Relaxed structures from a DFT study of Ni on Ga's site in GaAs (F-43m)

They can include metastable forms and reference structures, such as a clean host or a free molecule. Learned potentials proposed many of the starting structures, and made any amorphous part.

A periodic cell (As128Ga127Ni, net moment 3 μB), relaxed in r2SCAN:
256
Lattice="-11.3358 11.3358 11.3358 11.3358 -11.3358 11.3358 11.3358 11.3358 -11.3358" pbc="T T T"
Ga 11.335 8.502 -8.502
Ga 8.502 11.337 -8.502
As 7.084 7.085 -7.084
As 12.753 7.085 -7.084
As 9.917 9.919 -7.084
As 7.086 12.754 -7.084
Ga 5.668 5.667 -5.667
Ga 11.334 5.667 -5.668
Ga 8.499 8.501 -5.666
Ga 5.667 11.336 -5.667
As 7.085 4.25 -4.251
As 12.753 4.25 -4.252
As 9.918 7.085 -4.25
As 4.249 7.085 -4.25
As 7.081 9.919 -4.247
As 4.25 12.752 -4.249
Ga 5.667 2.834 -2.833
Ga 17.003 2.834 -2.834
Ga 2.831 5.67 -2.83
Ga 8.501 5.667 -2.834
Ga 14.17 5.667 -2.834
Ga 5.662 8.5 -2.828
Ga 11.335 8.502 -2.834
Ga 2.833 11.335 -2.83
Ga 8.501 11.336 -2.833
Ga 5.668 14.17 -2.834
Ga 2.834 17.003 -2.834
As 1.417 1.418 -1.415
As 7.085 1.416 -1.418
As 12.753 1.415 -1.418
As 18.421 1.418 -1.416
As 9.918 4.247 -1.42
As 4.249 4.252 -1.416
As 15.587 4.251 -1.416
As 1.415 7.086 -1.41
As 7.083 7.084 -1.415
As 12.752 7.085 -1.417
As 4.242 9.917 -1.408
As 9.918 9.919 -1.417
As 1.415 12.744 -1.408
As 7.083 12.752 -1.416
As 4.25 15.586 -1.416
As 1.417 18.421 -1.417
Ga -0.001 0.001 0.001
Ga 5.668 0.001 0
Ga 11.334 -0.001 -0.001
Ga 17.003 0.001 0
Ga 2.831 2.838 0.003
Ga 8.501 2.834 0
Ga 14.17 2.834 0
Ga -0.01 5.69 0.023
Ga 5.664 5.67 0.003
Ga 11.336 5.666 -0.002
Ga 2.812 8.511 0.023
Ga 8.5 8.503 0.001
Ga 0.009 11.313 0.023
Ga 5.664 11.335 0.001
Ga 2.833 14.166 0.001
Ga 0 17.003 0.001
As 1.417 -1.417 1.416
As 7.084 -1.417 1.417
As 12.753 -1.416 1.417
As 18.42 -1.417 1.417
As -1.417 1.418 1.418
As 4.249 1.418 1.417
As 9.918 1.417 1.417
As 15.59 1.42 1.417
As 1.415 4.257 1.419
As 7.083 4.252 1.417
As 12.752 4.251 1.417
As 4.244 7.086 1.419
As 9.918 7.084 1.416
As 7.083 9.918 1.418
As -1.416 12.746 1.419
As 4.242 12.744 1.419
As 1.416 15.585 1.418
As 7.081 15.583 1.417
As -1.357 7.144 1.478
As 1.357 9.859 1.478
Ga 5.667 -2.834 2.834
Ga 11.335 -2.834 2.834
Ga 17.003 -2.834 2.834
Ga 2.833 0.001 2.835
Ga 8.5 0.002 2.834
Ga 14.171 0.002 2.835
Ga 0 2.839 2.834
Ga 5.662 2.839 2.833
Ga 11.335 2.834 2.834
Ga 17.009 2.84 2.836
Ga -2.812 5.69 2.825
Ga 2.812 5.69 2.844
Ga 8.501 5.668 2.835
Ga 14.17 5.668 2.833
Ni -0.001 8.502 2.834
Ga 5.662 8.502 2.834
Ga 11.335 8.502 2.834
Ga -2.812 11.313 2.844
Ga 2.812 11.314 2.825
Ga 8.5 11.335 2.833
Ga 0 14.164 2.835
Ga 5.662 14.164 2.836
Ga -2.834 17.003 2.835
Ga 2.833 17.003 2.833
As -1.416 4.257 4.25
As -4.245 7.086 4.25
As 1.357 7.145 4.191
As -1.357 9.859 4.192
As 1.415 12.746 4.25
As 7.084 -4.251 4.251
As 12.753 -4.252 4.252
As 4.251 -1.417 4.252
As 9.917 -1.416 4.252
As 15.587 -1.417 4.251
As 1.416 1.418 4.251
As 7.081 1.42 4.252
As 12.753 1.417 4.251
As 4.242 4.259 4.251
As 9.918 4.251 4.252
As 15.587 4.252 4.251
As 7.083 7.085 4.251
As 12.753 7.084 4.252
As 4.244 9.917 4.25
As 9.918 9.92 4.252
As -4.243 12.744 4.25
As 7.083 12.751 4.252
As -1.417 15.585 4.251
As 4.249 15.586 4.251
Ga 0.009 5.69 5.646
Ga -2.812 8.511 5.647
Ga 2.812 8.492 5.646
Ga -0.01 11.314 5.647
Ga 5.668 -5.669 5.669
Ga 11.334 -5.667 5.669
Ga 2.835 -2.834 5.67
Ga 8.502 -2.835 5.669
Ga 14.169 -2.833 5.669
Ga 0 0.001 5.668
Ga 5.667 0 5.669
Ga 11.336 -0.001 5.669
Ga -2.832 2.838 5.666
Ga 2.833 2.837 5.667
Ga 8.501 2.834 5.669
Ga 14.17 2.834 5.669
Ga -5.665 5.67 5.666
Ga 5.664 5.669 5.667
Ga 11.335 5.666 5.67
Ga 8.501 8.501 5.668
Ga -5.665 11.335 5.667
Ga 5.664 11.334 5.666
Ga -2.833 14.166 5.667
Ga 2.831 14.166 5.666
As 7.085 -7.085 7.086
As 12.753 -7.084 7.086
As 4.254 -4.251 7.089
As 9.919 -4.25 7.087
As 1.417 -1.417 7.086
As 7.086 -1.417 7.087
As 12.752 -1.418 7.087
As -1.418 1.418 7.084
As 4.25 1.418 7.085
As 9.918 1.416 7.087
As 12.752 4.247 7.089
As -4.25 4.252 7.084
As 1.416 4.259 7.077
As 7.083 4.251 7.085
As -7.084 7.085 7.084
As -1.415 7.086 7.079
As 4.242 7.085 7.077
As 9.918 7.084 7.086
As -4.242 9.917 7.076
As 1.415 9.917 7.079
As 7.083 9.919 7.084
As -1.416 12.744 7.076
As -7.084 12.752 7.085
As 4.249 12.752 7.084
Ga 11.337 -8.496 8.508
Ga 8.502 -5.667 8.506
Ga 5.673 -2.833 8.508
Ga 11.336 -2.834 8.508
Ga 2.834 0 8.502
Ga 8.504 -0.003 8.506
Ga -0.002 2.84 8.497
Ga 5.668 2.833 8.503
Ga 11.334 2.828 8.508
Ga -2.832 5.67 8.499
Ga 2.833 5.669 8.499
Ga 8.501 5.667 8.502
Ga -5.663 8.5 8.496
Ga 0 8.502 8.497
Ga 5.662 8.503 8.497
Ga 11.335 8.502 8.502
Ga -8.502 11.336 8.502
Ga -2.833 11.335 8.499
Ga 2.831 11.334 8.499
Ga 8.501 11.337 8.502
Ga 0.001 14.164 8.496
As 9.92 -7.076 9.928
As 7.093 -4.25 9.928
As 4.252 -1.417 9.921
As 9.92 -1.419 9.926
As 1.417 1.42 9.916
As 7.086 1.415 9.921
As 9.918 4.249 9.921
As -1.418 4.252 9.918
As 4.25 4.251 9.918
As -4.25 7.084 9.918
As 1.416 7.085 9.918
As 7.081 7.085 9.916
As -7.082 9.919 9.916
As -1.417 9.918 9.918
As 4.249 9.919 9.918
As 9.918 9.919 9.919
Ga 8.502 -8.499 11.337
Ga 5.671 -5.667 11.337
Ga 2.834 -2.835 11.337
Ga -0.001 0.002 11.334
Ga 5.671 -0.003 11.339
Ga -2.835 2.834 11.336
Ga 2.834 2.834 11.336
Ga 8.504 2.83 11.339
Ga -5.669 5.667 11.336
Ga 0 5.668 11.335
Ga 5.667 5.667 11.336
Ga -8.501 8.501 11.334
Ga -2.834 8.503 11.335
Ga 2.833 8.501 11.335
Ga 8.5 8.502 11.334
Ga 8.524 -2.844 11.359
As 7.093 -7.076 12.755
As 4.252 -4.25 12.754
As 1.417 -1.416 12.752
As 7.091 -1.419 12.755
As -1.417 1.417 12.753
As 4.252 1.416 12.753
As 7.086 4.249 12.753
As 1.417 4.251 12.753
As -7.085 7.085 12.753
As -1.418 7.084 12.753
As 4.251 7.084 12.753
As 9.917 7.084 12.752
Ga 5.673 -2.834 14.17
Ga 2.834 0 14.171
Ga -0.001 2.834 14.17
Ga 5.673 2.828 14.169
Ga -2.836 5.666 14.17
Ga 2.835 5.666 14.17
As 4.252 -1.418 15.586
As 1.416 1.417 15.587
As 4.254 4.247 15.587
As -1.418 4.251 15.587
Ga 2.834 -2.833 17.004
Ga 0 0.002 17.006
Ga -2.835 2.834 17.005
Ga 2.834 2.834 17.005
As 1.416 -1.417 18.421
As -1.417 1.42 18.425

A periodic cell (As128Ga127Ni, charge -1, net moment 2 μB), relaxed in r2SCAN:
256
Lattice="-11.3358 11.3358 11.3358 11.3358 -11.3358 11.3358 11.3358 11.3358 -11.3358" pbc="T T T"
Ga 11.365 8.552 -8.546
Ga 8.551 11.365 -8.546
As 7.089 7.089 -7.088
As 12.748 7.102 -7.101
As 9.923 9.924 -7.098
As 7.101 12.748 -7.101
Ga 5.672 5.672 -5.672
Ga 11.339 5.68 -5.679
Ga 8.511 8.512 -5.679
Ga 5.679 11.34 -5.679
As 7.084 4.252 -4.251
As 12.753 4.257 -4.255
As 4.251 7.084 -4.251
As 9.919 7.088 -4.255
As 7.088 9.92 -4.255
As 4.256 12.753 -4.255
Ga 5.661 2.836 -2.834
Ga 11.337 2.837 -2.836
Ga 17.018 2.823 -2.823
Ga 2.835 5.662 -2.834
Ga 8.503 5.671 -2.837
Ga 14.174 5.666 -2.833
Ga 5.67 8.504 -2.837
Ga 11.338 8.503 -2.837
Ga 2.836 11.338 -2.836
Ga 8.502 11.339 -2.837
Ga 5.665 14.175 -2.833
Ga 2.823 17.019 -2.823
As 7.08 1.417 -1.416
As 12.754 1.418 -1.417
As 15.592 4.247 -1.417
As 4.252 4.252 -1.413
As 9.919 4.252 -1.418
As 1.416 7.08 -1.416
As 7.087 7.088 -1.418
As 12.754 7.084 -1.417
As 4.251 9.92 -1.418
As 9.919 9.92 -1.418
As 1.418 12.755 -1.417
As 7.084 12.755 -1.417
As 4.247 15.593 -1.417
As 1.363 1.363 -1.306
Ga 5.654 0.003 0.004
Ga 11.336 -0.001 -0.001
Ga 2.819 2.819 -0.017
Ga 8.499 2.833 -0.003
Ga 14.175 2.833 0.002
Ga 0.003 5.654 0.004
Ga 5.668 5.668 -0.004
Ga 11.337 5.668 0
Ga 2.832 8.499 -0.003
Ga 8.503 8.504 0
Ga -0.001 11.337 -0.001
Ga 5.667 11.337 0
Ga 11.334 11.335 0.001
Ga 2.832 14.175 0.002
As 7.08 -1.417 1.417
As 12.754 -1.418 1.419
As 1.363 -1.306 1.364
As -1.307 1.362 1.363
As 4.246 1.422 1.422
As 9.917 1.414 1.414
As 15.593 1.415 1.416
As 1.421 4.246 1.422
As 7.084 4.25 1.415
As 12.755 4.251 1.418
As -1.417 7.08 1.417
As 4.25 7.085 1.415
As 9.92 7.086 1.418
As 1.413 9.918 1.414
As 7.085 9.92 1.418
As -1.418 12.755 1.419
As 4.25 12.755 1.418
As 1.415 15.594 1.416
Ga 5.661 -2.834 2.836
Ga 11.337 -2.836 2.837
Ga 17.018 -2.823 2.824
Ga 2.82 -0.017 2.82
Ga 8.499 -0.003 2.833
Ga 14.175 0.002 2.833
Ga -0.018 2.819 2.819
Ga 5.664 2.83 2.83
Ga 11.336 2.83 2.83
Ga 17.012 2.834 2.834
Ga -2.835 5.661 2.836
Ga 2.829 5.665 2.83
Ga 8.5 5.665 2.83
Ga 14.17 5.67 2.838
Ga -0.004 8.499 2.833
Ga 5.665 8.501 2.83
Ga 11.335 8.503 2.839
Ga -2.837 11.338 2.837
Ga 2.829 11.336 2.83
Ga 8.502 11.335 2.839
Ga 0.001 14.175 2.833
Ga 5.669 14.171 2.838
Ga -2.824 17.019 2.824
Ga 2.833 17.013 2.834
As 15.592 -1.417 4.248
As 1.421 1.422 4.247
As 4.249 4.249 4.249
As 9.917 4.244 4.244
As 7.08 7.081 4.245
As 4.243 9.918 4.244
As -1.417 15.593 4.247
As 7.084 -4.252 4.252
As 12.753 -4.256 4.257
As 4.252 -1.414 4.253
As 9.919 -1.418 4.252
As 7.084 1.415 4.251
As 12.755 1.417 4.251
As -1.414 4.252 4.252
As 15.589 4.251 4.251
As -4.252 7.084 4.252
As 1.414 7.084 4.251
As 12.753 7.087 4.255
As -1.419 9.919 4.252
As 9.918 9.919 4.256
As -4.256 12.753 4.257
As 1.417 12.755 4.251
As 7.086 12.754 4.255
As 4.25 15.59 4.251
Ga 5.672 -5.672 5.672
Ga 11.339 -5.679 5.68
Ga 2.835 -2.834 5.662
Ga 8.503 -2.838 5.671
Ga 14.174 -2.833 5.666
Ga 0.003 0.003 5.655
Ga 5.668 -0.004 5.669
Ga 11.337 0 5.668
Ga -2.835 2.836 5.662
Ga 2.829 2.83 5.665
Ga 8.5 2.83 5.666
Ga 14.17 2.837 5.67
Ga -5.672 5.672 5.672
Ga -0.005 5.668 5.668
Ga 5.663 5.664 5.664
Ga 11.332 5.66 5.66
Ga -2.838 8.504 5.671
Ga 2.829 8.501 5.666
Ga 8.495 8.495 5.665
Ga -5.679 11.34 5.68
Ga 0 11.337 5.668
Ga 5.659 11.332 5.66
Ga 11.334 11.334 5.684
Ga -2.834 14.175 5.666
Ga 2.837 14.171 5.67
As 7.089 -7.089 7.09
As 12.748 -7.101 7.102
As 4.251 -4.252 7.085
As 9.919 -4.255 7.089
As 1.416 -1.417 7.081
As 7.087 -1.419 7.088
As 12.754 -1.417 7.085
As -1.417 1.417 7.081
As 4.25 1.415 7.085
As 9.92 1.417 7.086
As 7.08 4.245 7.081
As -4.252 4.252 7.085
As 1.414 4.25 7.085
As 12.753 4.255 7.087
As -7.089 7.089 7.09
As -1.419 7.088 7.088
As 4.244 7.081 7.081
As 9.912 7.069 7.069
As -4.256 9.92 7.089
As 1.417 9.92 7.086
As 7.067 9.913 7.068
As 12.744 9.921 7.106
As -7.101 12.748 7.102
As 9.92 12.744 7.106
As -1.418 12.755 7.085
As 4.254 12.754 7.087
Ga 8.511 -5.68 8.512
Ga 5.67 -2.838 8.504
Ga 11.338 -2.838 8.503
Ga 2.833 -0.003 8.5
Ga 8.503 -0.001 8.504
Ga -0.004 2.833 8.5
Ga 5.665 2.83 8.501
Ga 11.335 2.839 8.503
Ga -2.838 5.67 8.504
Ga 2.829 5.665 8.501
Ga 8.495 5.665 8.496
Ga -5.68 8.512 8.512
Ga -0.001 8.503 8.504
Ga 5.664 8.495 8.496
Ga 11.294 8.503 8.503
Ga -2.838 11.339 8.503
Ga 2.838 11.335 8.503
Ga 8.501 11.295 8.502
Ga 11.365 -8.546 8.552
Ga -8.546 11.366 8.552
As 9.923 -7.099 9.924
As 7.088 -4.255 9.92
As 4.252 -1.418 9.92
As 9.919 -1.419 9.92
As 1.414 1.414 9.918
As 7.085 1.417 9.921
As 4.243 4.243 9.918
As -1.419 4.252 9.92
As 9.918 4.256 9.919
As -4.256 7.088 9.92
As 1.417 7.086 9.921
As 7.068 7.068 9.913
As 12.744 7.106 9.921
As -7.099 9.924 9.924
As -1.419 9.92 9.92
As 4.255 9.919 9.919
As 9.916 9.918 9.918
As 7.105 12.744 9.921
Ga 5.679 -5.679 11.34
Ga 2.837 -2.836 11.338
Ga 8.502 -2.838 11.339
Ga 5.668 0 11.338
Ga -2.837 2.837 11.338
Ga 2.829 2.829 11.337
Ga 8.502 2.839 11.336
Ga -5.679 5.68 11.34
Ga 0 5.668 11.338
Ga 5.659 5.66 11.332
Ga 11.334 5.684 11.335
Ga -2.838 8.503 11.339
Ga 2.838 8.503 11.336
Ga 8.501 8.502 11.295
Ga 5.683 11.334 11.334
Ni 11.278 11.276 11.277
Ga 8.551 -8.546 11.366
Ga -8.546 8.552 11.366
As 7.101 -7.101 12.748
As -7.101 7.102 12.749
As 9.92 7.106 12.744
As 7.105 9.921 12.745
As 4.256 -4.256 12.753
As 1.418 -1.418 12.755
As 7.084 -1.417 12.755
As -1.418 1.418 12.755
As 4.25 1.417 12.755
As -4.256 4.257 12.753
As 1.417 4.251 12.755
As 7.086 4.255 12.754
As -1.418 7.084 12.755
As 4.254 7.087 12.754
Ga 5.665 -2.833 14.175
Ga 2.832 0.002 14.175
Ga 0.001 2.833 14.175
Ga 5.669 2.837 14.171
Ga -2.834 5.666 14.175
Ga 2.837 5.67 14.171
As 4.247 -1.417 15.593
As 1.415 1.415 15.594
As -1.417 4.247 15.593
As 4.25 4.251 15.59
Ga 2.823 -2.823 17.019
Ga -2.824 2.823 17.019
Ga 2.833 2.834 17.013

A periodic cell (As128Ga127Ni, charge -2, net moment 1 μB), relaxed in r2SCAN:
256
Lattice="-11.3358 11.3358 11.3358 11.3358 -11.3358 11.3358 11.3358 11.3358 -11.3358" pbc="T T T"
As 9.917 9.92 -7.095
Ga 5.674 5.674 -5.674
Ga 8.507 8.504 -5.675
Ga 14.174 8.494 -5.666
Ga 11.333 11.33 -5.675
Ga 8.497 14.168 -5.674
As 7.085 4.251 -4.251
As 4.259 7.092 -4.253
As 9.921 7.084 -4.252
As 7.088 9.921 -4.254
As 12.753 9.916 -4.252
As 9.916 12.749 -4.254
As 4.25 12.754 -4.25
As 15.592 7.075 -4.25
Ga 11.344 2.832 -2.83
Ga 17.053 2.784 -2.772
Ga 8.503 5.668 -2.833
Ga 14.177 5.66 -2.824
Ga 5.673 8.506 -2.835
Ga 11.335 8.502 -2.831
Ga 2.834 11.336 -2.832
Ga 8.501 11.336 -2.833
Ga 5.666 14.171 -2.83
Ga 2.822 17.015 -2.823
As 12.762 1.416 -1.417
As 4.245 4.248 -1.419
As 15.594 4.244 -1.415
As 9.92 4.25 -1.416
As 7.085 7.085 -1.415
As 12.753 7.084 -1.415
As 4.251 9.918 -1.415
As 9.918 9.919 -1.413
As 1.417 12.754 -1.414
As 7.085 12.753 -1.413
As 4.248 15.589 -1.415
Ga 11.343 0.003 -0.001
Ga 17.027 0.056 -0.024
Ga 2.816 2.819 -0.015
Ga 8.5 2.829 -0.004
Ga 14.174 2.839 0.009
Ga 19.781 2.81 -0.024
Ga 5.662 5.662 -0.004
Ga 11.332 5.673 0.007
Ga 16.998 5.663 0.009
Ga 2.828 8.496 -0.003
Ga 8.498 8.503 0.008
Ga 0 11.333 0
Ga 5.669 11.332 0.009
Ga 2.838 14.168 0.008
Ga 0.002 17.016 0.003
Ga 5.669 16.999 0.008
Ga 2.821 19.835 0.003
As 7.083 -1.42 1.418
As 12.759 -1.415 1.414
As 4.244 1.413 1.413
As 9.92 1.416 1.417
As 15.577 1.419 1.429
As 21.247 1.418 1.395
As 1.41 4.244 1.411
As 7.082 4.242 1.41
As 12.748 4.255 1.422
As 4.246 7.08 1.413
As 9.917 7.088 1.424
As 1.417 9.917 1.418
As 7.085 9.919 1.427
As -1.415 12.754 1.418
As 4.256 12.752 1.427
As 1.418 15.588 1.419
As 7.085 15.581 1.427
As 4.249 18.419 1.419
As 1.4 21.262 1.401
Ga 11.342 -2.83 2.829
Ga 17.019 -2.819 2.817
Ga 2.822 -0.011 2.823
Ga 8.502 -0.001 2.834
Ga 14.166 0.01 2.839
Ga 19.835 0.002 2.809
Ga -0.016 2.819 2.817
Ga 5.661 2.827 2.828
Ga 11.331 2.839 2.84
Ga 16.994 2.843 2.834
Ga 2.825 5.659 2.826
Ga 8.491 5.663 2.831
Ga 14.161 5.676 2.843
Ga -0.004 8.496 2.829
Ga 5.662 8.493 2.839
Ga -2.833 11.336 2.834
Ga 2.841 11.326 2.842
Ga 0.008 14.168 2.839
Ga -2.824 17.015 2.823
Ga 2.841 16.996 2.842
Ga 0.002 19.835 2.822
Ga 11.319 8.518 2.855
Ga 8.504 11.333 2.86
Ga 5.686 14.151 2.86
As 12.757 -4.247 4.247
As 18.424 -4.246 4.245
As 4.248 -1.419 4.249
As 15.589 -1.415 4.246
As 1.412 1.413 4.245
As 18.42 1.418 4.243
As -1.42 4.248 4.246
As 4.245 4.243 4.245
As 1.412 7.081 4.247
As 7.082 7.073 4.242
As -1.415 15.589 4.249
As 1.418 18.419 4.25
As 9.919 -1.419 4.252
As 7.084 1.416 4.251
As 12.745 1.419 4.26
As 9.916 4.256 4.254
As 15.58 4.257 4.259
As -4.254 7.092 4.26
As 12.746 7.092 4.258
As -1.415 9.918 4.252
As 4.258 9.917 4.258
As 9.915 9.922 4.279
As 7.094 12.743 4.284
As -4.251 12.754 4.251
As 1.426 12.752 4.257
As 4.258 15.579 4.259
Ga 8.505 -2.843 5.67
Ga 14.175 -2.83 5.663
Ga 5.666 -0.004 5.667
Ga 11.331 0.001 5.674
Ga 17.005 0.004 5.662
Ga 2.827 2.827 5.662
Ga 8.497 2.84 5.67
Ga 14.163 2.84 5.675
Ga -5.675 5.674 5.675
Ga -0.005 5.662 5.663
Ga 5.658 5.668 5.659
Ga 11.32 5.685 5.683
Ga -2.836 8.506 5.674
Ga 2.838 8.493 5.663
Ga 8.445 8.526 5.692
Ga 14.152 8.517 5.683
Ga 0.008 11.332 5.67
Ga 5.717 11.274 5.718
Ga -2.831 14.171 5.667
Ga 2.859 14.151 5.687
Ga 0.008 16.999 5.67
Ga 5.686 16.978 5.687
As 12.764 -7.075 7.083
As 9.918 -4.261 7.086
As 7.085 -1.421 7.085
As 12.752 -1.418 7.086
As 4.25 1.416 7.084
As 9.916 1.42 7.089
As 1.409 4.242 7.083
As -4.252 4.251 7.086
As 7.084 4.259 7.084
As 12.748 4.257 7.089
As -1.416 7.085 7.086
As 4.241 7.073 7.083
As 9.911 7.108 7.084
As 15.58 7.09 7.089
As -4.255 9.921 7.089
As 1.426 9.919 7.086
As 12.73 9.926 7.084
As 4.283 12.743 7.095
As -1.413 12.753 7.085
As 1.426 15.581 7.086
As 7.094 15.554 7.095
As 7.162 9.952 7.163
As 9.885 12.675 7.163
Ga 5.692 8.526 8.446
Ga 8.504 -5.694 8.505
Ga 14.174 -5.664 8.492
Ga 5.669 -2.843 8.506
Ga 11.334 -2.842 8.499
Ga 2.834 -0.001 8.502
Ga 8.501 -0.001 8.502
Ga -0.005 2.829 8.501
Ga 5.669 2.84 8.498
Ga 11.333 2.841 8.508
Ga -2.834 5.668 8.503
Ga 2.83 5.663 8.492
Ga 8.5 5.693 8.5
Ga -5.676 8.504 8.508
Ga 0.007 8.503 8.499
Ga 11.277 8.56 8.542
Ga -2.833 11.336 8.502
Ga 2.86 11.333 8.505
Ni 8.45 11.387 8.451
Ga -5.675 14.168 8.498
As 9.806 10.031 9.807
As 9.915 -7.113 9.915
As 7.085 -4.261 9.919
As 12.749 -4.258 9.917
As 4.251 -1.419 9.92
As 9.918 -1.421 9.918
As 1.416 1.416 9.921
As 7.088 1.42 9.916
As -1.417 4.25 9.921
As 4.253 4.256 9.917
As 9.917 4.261 9.918
As -4.253 7.084 9.922
As 1.423 7.088 9.917
As 7.083 7.108 9.912
As 12.736 7.101 9.912
As -7.096 9.92 9.918
As -1.414 9.919 9.918
As 4.278 9.922 9.915
As -4.255 12.749 9.916
As 7.162 12.675 9.886
Ga 11.319 -5.688 11.32
Ga 2.828 -2.83 11.342
Ga 8.498 -2.842 11.335
Ga -0.002 0.003 11.344
Ga 5.673 0.001 11.332
Ga -2.831 2.832 11.345
Ga 2.839 2.839 11.332
Ga 8.507 2.841 11.334
Ga 0.006 5.673 11.332
Ga 5.683 5.685 11.321
Ga -2.832 8.502 11.336
Ga 2.854 8.518 11.32
Ga 8.541 8.56 11.278
Ga -5.676 11.33 11.334
Ga 11.277 11.296 11.278
As 4.259 1.419 12.746
As 1.421 4.255 12.749
As 7.088 4.257 12.748
As 4.258 7.092 12.746
As 9.911 7.101 12.737
As 7.083 9.926 12.73
As 7.082 -7.075 12.765
As 9.917 -4.258 12.75
As 4.246 -4.247 12.757
As 1.413 -1.415 12.76
As 7.085 -1.418 12.753
As -1.418 1.416 12.763
As -1.416 7.084 12.754
Ga 8.491 -5.664 14.175
Ga 5.662 -2.83 14.176
Ga 2.838 0.01 14.166
Ga 0.008 2.839 14.175
Ga 5.674 2.84 14.164
Ga -2.825 5.66 14.178
Ga 2.842 5.676 14.162
Ga -5.667 8.494 14.175
As 4.245 -1.415 15.59
As 1.429 1.419 15.577
As -1.416 4.244 15.594
As 4.258 4.257 15.581
As -4.251 7.075 15.592
Ga 5.661 0.004 17.006
Ga -0.024 0.056 17.028
Ga 2.833 2.843 16.995
Ga 0.008 5.663 16.999
Ga -2.773 2.784 17.054
As 4.242 1.418 18.42
Ga 2.808 0.002 19.836
Ga -0.024 2.81 19.782
As 1.394 1.418 21.248
